DFT results

The band of the antisymmetric C-H stretch of CH3 bonded to N (the highest in wavenumber of 3 such; one mode per cell) at the reacting site after the step O-H* + O-Hf(C5H5)(NMe2)2* → (O)2Hf(C5H5)(NMe2)* + HNMe2 (earlier: HfCp(NMe2)3 binds at O-H and loses NMe2 as HNMe2) on a-SiO₂ surface at a coverage of 4.1 OH/nm² (cell area 1.5 nm²) was studied in r2SCAN+rVV10 (remark: one small patch, and a learned potential made the glass; the product may have lower forms), where its mean bond distance of the stretching bonds equals 1.092 angstrom and its longitudinal Cartesian force constant between the bonded atoms equals 30.3 eV/Å².

The band of the Ge-H stretch of GeH bonded to three Si (one mode per cell) at the reacting site after the step AsH3(g) → AsH2* + H* (at the two atoms of one dimer (bare Si and bare Ge)) on bare Si(001)-2×1 (cell area 2.4 nm²) was studied in r2SCAN+rVV10 (remark: the product may have lower forms), where its mean bond distance of the stretching bonds equals 1.537 angstrom and its longitudinal Cartesian force constant between the bonded atoms equals 15.3 eV/Å².

The band of the symmetric N-H stretch of weakly hydrogen-bonded NH2 bonded to Si (2 modes per cell) at the reacting site before the step N-H* + SiMe3Cl → N-SiMe2Cl* + CH4 on β-Si₃N₄(0001) covered with NH₂ (6.0 nm⁻²) and NH (6.0 nm⁻²) (cell area 1.5 nm²) was studied in r2SCAN+rVV10, where its mean bond distance of the stretching bonds equals 1.011 angstrom, its longitudinal Cartesian force constant between the bonded atoms equals 41.9 eV/Å² and its hydrogen-to-nitrogen distance in the hydrogen bond equals 2.24 angstrom.